paired Al_Zr and V_O at the 180° DW on (010) in o-ZrO2 (Pca2_1), same tetragonal distortion in both domains, no polar-layer offset, q = +1, complex at nonpolar parent coordinates (0, 0, 0) and (-0.25, -0.25, 0.25), 3-coordinate O site, 54 Å² of DW per complex, DW motion without O leaving its cation tetrahedron by HSE06 on r2SCAN+rVV10 geometries (remark: not checked against measurements) -> barrier for the same area of wall without the defect 0.041 eV
interstitial O at the 180° domain wall on (010) in polar orthorhombic (Pca21) Hf0.5Zr0.5O2, wall: locally Pbca with tetragonal pattern reversed and polar layers in register, cation order: alternating planes along c, charge: -2, defect position: (0.5, 0, 1) in nonpolar parent cell, wall area per defect: 53 Å², wall motion: O crosses cation plane by HSE06 on r2SCAN+rVV10 geometries (remark: not checked against measurements) -> barrier for the same area of wall without the defect 0.849 eV